LDA run on In2SiSTe2 (P3m1) (remark: doubtful: it relaxed to a cell whose proportions differ from the given one's by over 8%) finished: formation energy = -0.19 eV per atom
MACE-MPA-0 (machine-learned potential) run on Sc3Ru3Ge2Si (P-62m, #189) finished: formation energy = -0.89 eV per atom
WC run on Ca5Bi2O2 (P4/mmm, #123) finished: hole mass (harmonic mean over directions) = 0.172 m_e, highest zone-centre vibration of the computed cell = 429.9 cm⁻¹
LDA run on half-Heusler ZrRuTe, [111] axis strained uniaxially by +0.8% finished: energy relative to the unstrained cell = 0.675 meV/atom, uniaxial stress, positive in tension = 1.373 GPa
PBEsol run on ZrPd2Au (I4/mmm, #139), at 10 gigapascals (remark: without LO-TO splitting) finished: highest zone-center phonon frequency = 202 cm⁻¹
r2SCAN run on SnSi7 (Amm2, #38), [001] axis strained uniaxially by +1.5% (remark: without LO-TO splitting) finished: highest zone-center phonon frequency = 492 cm⁻¹
WC run on Ga3AlAsSb3 (P3m1, #156) (remark: doubtful: it includes the strain energy of another functional's geometry) finished: formation energy = -0.15 eV per atom
SevenNet-0 (machine-learned potential) run on VCrNi8 (P4/m, #83), (001) plane strained biaxially by -2.4% finished: energy relative to the unstrained cell = 7.570 meV/atom, mean in-plane stress, positive in tension = -5.122 GPa
LDA run on PdNiIn2 (Fm-3m) finished: elastic constant C44 = 60.56 GPa, Poisson's ratio (Hill average) = 0.392, longitudinal speed of sound in a polycrystal = 4.359 km/s, transverse speed of sound in a polycrystal = 1.837 km/s, elastic Debye temperature = 247.7 K
PBEsol run on Cs3RbPd2Se4 (C2, #5) finished: hole mass (harmonic mean over directions) = 1.096 m_e, shear modulus (Hill average) = 11.73 GPa, Young's modulus (Hill average) = 31.00 GPa, highest zone-centre vibration of the computed cell = 233.3 cm⁻¹, Poisson's ratio (Hill average) = 0.322, longitudinal speed of sound in a polycrystal = 2.847 km/s
PET-OMat-S (machine-learned potential) run on In4NSb3 (Pmm2, #25) (remark: without LO-TO splitting) finished: highest zone-center phonon frequency = 442 cm⁻¹
HSE06 run on BaIn2PbO6 (R-3, #148) finished: density = 6.404 g/cm³, mean distance to the nearest neighbour = 2.201 Å, lattice constant a = 5.637 Å, lattice constant c = 18.94 Å, mean distance from the In site to its 3 nearest neighbours = 2.137 Å
rVV10 run on InPS3 (C2/m, #12) finished: calculated band gap = 0.45 eV
r2SCAN run on SrMg2PtCd (I4mm), on the lattice of SrMg2PtIn finished: resistivity from phonons at 300 K (in the basal plane) = 15.03 μΩ cm, resistivity from phonons at 300 K (along c) = 14.91 μΩ cm, electron-phonon coupling constant λ = 0.332, electrons' mean free path at 300 K = 10.70 nm
PBEsol run on Al4P3As (R3m), at 4 GPa (remark: without LO-TO splitting) finished: highest zone-center phonon frequency = 476 cm⁻¹
optB88-vdW run on YTaAs (I4/mmm, #139), (001) plane strained biaxially by +0.75% finished: density of states within about 0.2 eV of the Fermi level = 0.658 states/eV per atom, energy relative to the unstrained cell = 1.789 meV/atom, mean in-plane stress, positive in tension = 1.863 GPa
r2SCAN+SOC run on Hf2InB2 (Cmmm, #65) finished: volume = 14.8 Å³ per atom
r2SCAN run on Y3MoO6 (R-3, #148) finished: volume = 14.1 Å³ per atom
HSE06 run on Mg2Sc6CO (Fm-3m, #225) finished: calculated band gap = 0.00 eV
HSE06 run on YGdAl4 (F-43m, #216) finished: calculated band gap = 0.00 eV
r2SCAN run on chalcopyrite AgTlSe2 (I-42d, #122), (100) plane strained biaxially by -0.75% finished: lattice constant c = 12.18 Å, density = 6.696 g/cm³, mean distance to the nearest neighbour = 2.652 Å, shortest distance from Se to its first shell of neighbours = 2.637 Å, longest distance from Se to its first shell of neighbours = 2.693 Å, strain normal to the (100) plane = 1.136 %
SevenNet-0 (machine-learned potential) run on Zr2Zn3Al (Pmm2, #25) (remark: without LO-TO splitting) finished: highest zone-center phonon frequency = 320 cm⁻¹
r2SCAN run on LaPd2Al3 (P6/mmm, #191) finished: resistivity times mean free path, ρλ (along c) = 15.65 10⁻¹⁶ Ω m²
optB88-vdW run on Ta2Nb2CN3 (Pmm2, #25) finished: density of states within about 0.2 eV of the Fermi level = 0.420 states/eV per atom
HSE06 run on moganite (SiO2) (C2/c) finished: calculated band gap = 7.61 eV [lab value: SiO2 (amorphous, fused silica): band gap 9.0 eV (298 K)]
PBEsol+D3 run on CaH2 (Fm-3m) finished: calculated band gap = 0.00 eV
PET-MAD-S 1.6 (machine-learned potential) run on Y2GaTe (R-3m, #166) finished: formation energy = -1.13 eV per atom
HLE16 run on Sc2SnGeO7 (Cm) finished: mean electronic relative permittivity = 3.533, long-wavelength refractive index (mean over directions) = 1.879
HSE06 run on Cs2KAlCl6 (Fm-3m), on the lattice of Cs2KScCl6 finished: calculated band gap = 5.71 eV
PBEsol run on NiAgTe (F-43m, #216) finished: calculated band gap = 0.00 eV
PBEsol run on In5PAs3Sb (R3m, #160) (remark: without LO-TO splitting) finished: highest zone-center phonon frequency = 300 cm⁻¹
PET-OMat-S (machine-learned potential) run on CsCo2P2 (I4/mmm, #139), [001] axis strained uniaxially by +0.8% finished: lowest optical phonon at the zone centre (negative if imaginary) = 62.98 cm⁻¹